Formula & Space group & System & Functional & Result \\
\hline
B$_2$PN & - & atomically thin sheet, in-plane strain: +3%, biaxial & r2SCAN & CBM depth below vacuum 3.13 eV \\
Ba2SnTiO6 & P4/mmm & - & MACE-MPA-0 (machine-learned potential) & average volume per atom 13.8 Å³/atom \\